Compound, Symmetry, Case, Theory, Result
Hg₂Al(BC₄N₄)₃(CN)₄, P3m1, -, HSE06+D3, formation energy per atom 0.42 eV/atom
Co₁₆Si₁₅Bi, Fm3̄m, -, DFT-r2SCAN, largest atomic magnetic moment 0.97 Bohr magnetons; saturation magnetization 0.45 T; magnitude of the spin polarisation of the Fermi-level density of states 58 %; ferromagnetic stabilization energy relative to the lowest competing magnetic order 6 meV per magnetic atom
InGa3O6, P-1, In vacancy, "the study of a defect (r2SCAN, against HSE06's band edges, with one trapped carrier's self-interaction removed)", E_f(defect) at E_F = (E_V + E_C)/2 for the most favorable chemical potentials 5.98 eV
Ti₃Mn₂Hg, P4/mmm, -, DFT-r2SCAN, net magnetic moment μ 0.00 μ_B/atom
half-Heusler yttrium platinum antimonide, -, -, DFT-r2SCAN, bulk elastic modulus 108 GPa
Fe₂Al₃, I4/mmm, -, OFR2, cell volume per atom 12.1 Å³ per atom
Li₃LaPt₂, C2/m, -, DFT-r2SCAN, theoretical VBM–CBM gap 0.00 eV
monocalcium aluminate, P2₁/m, -, DFT-r2SCAN, static dielectric constant for point-charge screening 9.8